Crystal; Space group; System; Theory; Result; measured
tetragonal CsO2; -; substitutional Ba on the Cs site, substitution level 1/8; r2SCAN; "lattice constant a 4.297 Å; lattice constant c 7.160 Å; mean distance from the doped site to its 10 nearest neighbours 2.802 Å; change in volume per atom -4.552 %"; -
Cu2InAlO4; Imm2; -; r2SCAN; "lattice constant a 3.057 Å; lattice constant b 22.77 Å; lattice constant c 5.408 Å"; -
PdAl3; Pnma; -; r2SCAN; "lattice constant a 6.706 Å; lattice constant b 7.721 Å; lattice constant c 5.014 Å; density 4.794 g/cm³; mean distance to the nearest neighbour 2.531 Å; shortest distance between two atoms 2.525 Å"; PdAl3 (phase not stated): density 4.583 g/cm³ (X-ray)
Y5SnS4; I4/m; substitutional Se on the S site, substitution level 1/12; r2SCAN; "lattice constant a 9.012 Å; lattice constant c 5.718 Å; mean distance from the doped site to its 6 nearest neighbours 2.914 Å; change in volume per atom 0.795 %"; -